compound	space group	case	functional	remark	calculated band gap E_g [eV]	expt.
Nb3HfSi2Sn2	P-6m2	-	HSEsol	-	0.00	-
InB2As3	P63mc	-	HSEsol	-	0.00	-
PbGe2SSe2	P3m1	-	DFT-HSE06	-	0.32	-
AgZnBi	Cmcm	-	r²SCAN+rVV10	-	0.00	-
orthorhombic iodine	-	-	GW (G0W0 from r²SCAN)	-	2.00	band gap 1.35 eV (electrical and photoconductivity measurements)
Sc6MoO12	R-3	-	mBJ	-	3.08	-
ZrVS3Se	Pm	-1.5% uniaxial deformation along [010]	HISS	doubtful: the run may have ended in a false, metastable or unconverged electronic or spin state	0.00	-
BaAu2HfSe4	I222	cell parameters taken from BaAg2HfSe4	DFT (LDA)	-	0.47	-
SiO2 (silica)	I41/amd	-	DFT-HSE06	-	8.46	SiO2 (amorphous, fused silica): band gap 8.9 eV
Sr2AuSbO6	C2/m	on the lattice of Sr2AuBiO6	DFT-PBEsol	-	1.76	-
K4Na2SbBi	P-6m2	-3.6% [1-100] uniaxial strain, lateral dimensions fixed	DFT-HSE06	-	0.60	-
CH3Cl	P21/c	under 4 GPa	DD-r²SCANH	-	8.81	-
Cs3RbSe2	P-4m2	cell parameters taken from Cs3RbS2	DFT-HSE06	-	2.73	-
Pt6ZnSb	P4/mmm	+1.2% biaxial strain parallel to (001)	TM	-	0.00	-
CoAl2SO8	Cmmm	-0.8% biaxial strain parallel to (001)	DFT-HSE06	-	1.77	-
ZnTe (zinc telluride)	P6422	-1.2% biaxial strain parallel to (11-20)	HLE17	-	0.87	unstrained ZnTe (F-43m): band gap 2.3 eV (300 K)